Simulation summary

ωB97X-D3(BJ) gives the homogeneous gas reaction in which IrF6 and Al(CH3)3 swap ligands to yield Ir(CH3)F5 and Al(CH3)2F an Ir-C distance (new bond, first product) of 2.06 Å, a Mayer bond index for the Ir-C bond formed in the first product of 0.98, a q_Ir (Hirshfeld, product 1) of 0.80 e, a length of the newly formed Al–F bond in the second product of 1.67 Å, a MBO of the newly formed Al–F bond in product 2 of 1.06 and a q(Al) (Hirshfeld, second product) of 0.65 e.